First-principles data

When Si substituting for Nb (next to 5 Au and 9 Nb) in Nb3Au2 in I4/mmm (6.67% Si) is calculated with GGA-PBEsol, the density of electronic states g(E) within roughly 0.4 eV on either side of the Fermi level is 0.655 states/eV per atom.